Simulation summary

Calculations on adsorbed O$_2$ on the distorted bare c-TaN(100) surface (coverage 0.65 per nm², reacted: split into 2 × O (on Ta), 1 O-O bond opened) with rev-vdW-DF2 (remark: the same calculation in r2SCAN+rVV10 missed its lab check; the thin slab distorts; the surface is metastable, as it has a lower form; other products may be lower) yield a reactive adsorption energy from the gas (negative if exothermic) of -8.18 eV.

Calculations on Ce-doped polar orthorhombic HfO$_2$ (Pca2₁) with Ce on 6.25% of cation sites ((111) layer under equibiaxial strain of +2%, one Hf$_{30}$Ce$_2$O$_{64}$ special quasi-random cell, domain-wall-free switching through Pbcm with oxygen displaced across the cation layers) with HSE06 on r²SCAN+rVV10 geometries yield a computed band gap (at the transition state) of 3.8 eV.

Calculations on $\mathrm{Pt_{Ga}}$ in IGZO (space group P2/m) (ordered-cation model, N↑ − N↓ equivalent to 0 μB at q = +1 and 1 μB at q = 0) with DD-r²SCAN yield a transition level above valence band (+1/0) of 1.73 eV and a transition level below conduction band (+1/0) of 2.35 eV.

Calculations on Fe/1T-SnS$_2$ monolayer with one upper-face S monovacancy (one Fe atom, no substrate) (as adsorbed, incident from above, supercell with 47 atoms in the sheet) with HSE06+rVV10 on r²SCAN+rVV10 geometries yield a highest filled level relative to the vacuum (on the atom's side) of -5.96 eV and a lowest empty level relative to the vacuum (on the atom's side) of -5.16 eV.

Calculations on the reaction MoCl5 → MoCl4* + Cl* at a full inhibitor layer of hexanethiol (bound by HexSH → C6H13S* + ½ H2; 5.6 per nm²) on clean TiN(100) (simulation cell cross-section 1.78 nm²) with optB88-vdW//r²SCAN+rVV10 (remark: not checked against measurements; other bonds change too; the inhibitors move aside, over an unknown barrier) yield a reaction energy (from the separated reactants to the adsorbed products) of 0.26 eV.

Calculations on an O vacancy capturing one H in amorphous Ga-Zn-O (Ga:Zn = 1:5) (defect charge 0, H bridging two Zn at 1.62 and 1.73 Å, H to nearest O 2.55 Å) with r2SCAN meta-GGA (remark: a learned potential made the glass) yield a Bader charge of H of -0.44 e.

Calculations on SiBr$_3$CH$_3$* → SiBr$_2$CH$_3$* + Br* on the Si-terminated tetragonal WSi$_2$(112) surface with harmonic transition-state theory on RPBE//rev-vdW-DF2 (remark: the reactant is unbound in this method, so this means little) yield a log10 of the forward rate constant in s⁻¹ (200 °C) of 5.1, a log10 of the forward rate constant in s⁻¹ (300 °C) of 6.4 and a log10 of the forward rate constant in s⁻¹ (400 °C) of 7.4.

Calculations on an O atom (bonded to 3 In; 3.49 Å from the defect) at interstitial H (charge +1; as a hydroxyl; nearest metals In at 2.4 Å, Zn at 2.5 Å, In at 2.6 Å, Zn at 2.9 Å and In at 3.2 Å) in a-InZnO (In:Zn = 5:1) with r2SCAN meta-GGA (remark: such values missed their lab check; a learned potential made the glass) yield a quadrupole coupling C_Q of ¹⁷O of 4.48 MHz and a field-gradient asymmetry η of 0.08.

With B3LYP-D4/C-PCM, we obtain for the first intermediate in the aqueous cleavage of the Si-O bond of SiF3-OSO2OH (a cluster model of SiO2 in sulfuric acid) by water (3 further explicit waters, in pure water, associative path; at this point: adduct) a Si-O distance (bond to the leaving group) of 1.660 Å.

With PBEsol on HSE06 geometries, we obtain for $\mathrm{P_{O}}$ in α-quartz silica (space group P3$_2$21) (charge +1, spin 1, about C1 symmetry, nucleus: Si with 3 O at 1.58 to 1.60 Å and 1 P at 2.21 Å, 2.21 Å from the atom with the most spin) (remark: the ground state is unsure; the isotropic part lacks core polarization) an isotropic ²⁹Si hyperfine coupling a of -4.81 MHz and an axial ²⁹Si hyperfine coupling b (A∥ = a + 2b) of -1.77 MHz.

With r²SCAN-D4//ωB97X-D3(BJ), we obtain for gaseous GaMe2I (name: iododimethylgallium) (remark: this method's mean absolute error is over its lab check's limit) a vertical ionization energy of 8.82 eV.

Calculations on the gas-phase dissociative ionization e⁻ + Al(SiH3)2 → Al(SiH3) + SiH3⁺ + 2 e⁻ with r²SCAN-D4//ωB97X-D3(BJ) (remark: not checked against measurements) yield a thermochemical threshold energy at 0 K of 10.21 eV.

With r²SCAN+rVV10, we obtain for a single Cu adatom on the Mo(110) surface alloy with 25 at.% Ta in the outermost layer (remark: this method missed its lab check on metal adatoms; the added element's arrangement is assumed) an adsorption energy from the free atom (negative if bound) of -3.849 eV.

Calculations on a near-interface In vacancy with H incorporated in an amorphous Al$_2$O$_3$/bixbyite In$_2$O$_3$(001) stack (3.7 Å away from interface 1, within the bixbyite In$_2$O$_3$) with r2SCAN meta-GGA (remark: one site in one model; the same calculation in HSE06 missed its lab check) yield a transition level above valence band of bixbyite In2O3 (+1/-1) of 0.63 eV and a transition level above valence band of bixbyite In2O3 (+1/-2) of 0.63 eV.

Calculations on O-vacancy defect near the interface between Al$_2$O$_3$ and Si(001) (2.8 Å into the amorphous Al2O3 from interface 1, the upper (001) face of Si against Al2O3, at a site bonded to 3 Al, Fermi level at the VBM of Si, against O2 molecules) with HISS (remark: one site in one model; a nearby site is lower; a lower state of another sort isn't counted; a lower structure may be missing; not checked against measurements) yield a formation energy (charge +2) of 4.83 eV.

With a mean-field microkinetic model on rev-vdW-DF2 (worse than guessing on published processes), we obtain for thermal ALD of Ru on Ru(0001) from Ru(acac)3, then O2, then H2 (doses: 10 Pa for 2 s then 100 Pa for 10 s then 100 Pa for 10 s, with 5 s purges, acac: acetylacetonate) (remark: this model missed its lab check; the model has no sink for the precursor's carbon, so any that stays limits growth; the precursor may go on decomposing, so the real window may end far lower; the film may be impure) a lowest temperature of the ALD window (scanned from 50 to 400 °C) of 150 °C.